DFT results

Calculations on rhombohedral N2RuVZr (space group R3m) with DFT (LDA) yield a magnetic moment of 0.2 μB/atom.